First-principles data

Task: estimate the harmonic transition-state theory on r2SCAN+rVV10//rev-vdW-DF2 result for the reaction Rh(hfac)(CO)2* → Rh(hfac)(CO)* + CO* on Rh(111) precovered with 4.5 C2H5 per nm² (1.57 nm² cell, hfac: hexafluoroacetylacetonate) (remark: the same calculation in rev-vdW-DF2 missed its lab check on clean surfaces' barriers; the slab's lower magnetic state isn't used; may be too fast, as any rise to the separated fragments isn't counted).
Answer: decadic logarithm of the forward rate coefficient in s⁻¹ at 200 °C 12.4, decadic logarithm of the forward rate coefficient in s⁻¹ at 300 °C 12.5, decadic logarithm of the forward rate coefficient in s⁻¹ at 400 °C 12.5 and log10 of the probability of reaction per impinging gas molecule at 300 °C, provided the layer does not block it 0.0

Task: estimate the harmonic transition-state theory on rev-vdW-DF2 result for the reaction Mo(CH2CHCHCH2)3* + O* → Mo(CH2CHCHCH2)2(CH2CHCCH2)* + OH* on Mo(110) precovered with 9.1 O per nm² (1.75 nm² cell) (remark: this method missed its lab check on clean surfaces' barriers; may be too fast, as any rise to the separated fragments isn't counted).
Answer: log10 k_fwd (s⁻¹ per site, unit coverages) at 200 °C 0.9, log10 k_fwd (s⁻¹ per site, unit coverages) at 300 °C 3.4 and log10 k_fwd (s⁻¹ per site, unit coverages) at 400 °C 5.2

Task: estimate the harmonic transition-state theory on rev-vdW-DF2 result for the reaction Ru(EtCp)(dmpd)* → Ru(EtCp)* + dmpd* on Ru(0001) precovered with 3.8 NH per nm² (1.59 nm² cell, dmpd: 2,4-dimethylpentadienyl) (remark: this method missed its lab check on clean surfaces' barriers; the barrier may be too high, as the path starts above the reactants' lowest state; the path may rise further; only an estimate, as no saddle converged; may be too fast, as any rise to the separated fragments isn't counted).
Answer: decadic logarithm of the forward rate coefficient in s⁻¹ at 200 °C -1.8, decadic logarithm of the forward rate coefficient in s⁻¹ at 300 °C 0.7, decadic logarithm of the forward rate coefficient in s⁻¹ at 400 °C 2.5 and log10 of the probability of reaction per impinging gas molecule at 300 °C, provided the layer does not block it -9.3

Task: estimate the harmonic transition-state theory on RPBE//rev-vdW-DF2 result for the reaction Ir(EtCp)(cod)* + O* → Ir(cyclo[CCH2CH2CHCHCH2CH2CH])(EtCp)* + OH* on Ir(100) (cod: 1,5-cyclooctadiene) (remark: a lower minimum lies just before the saddle).
Answer: log10 k_fwd (s⁻¹ per site, unit coverages) at 200 °C -5.6, log10 k_fwd (s⁻¹ per site, unit coverages) at 300 °C -2.3 and log10 k_fwd (s⁻¹ per site, unit coverages) at 400 °C 0.0